First-principles data

[optB88-vdW//rev-vdW-DF2] Ni(PF3)4(g) + SiH2Cl2(g) → NiSi(s) + 4 PF3(g) + 2 HCl(g) (remark: this method missed its lab check, putting depositions too far uphill): reaction Gibbs energy at 200 °C with all gaseous species at partial pressures of 1 bar = -0.64 eV, reaction Gibbs energy at 300 °C with all gaseous species at partial pressures of 1 bar = -1.23 eV, reaction Gibbs energy at 400 °C with all gaseous species at partial pressures of 1 bar = -1.81 eV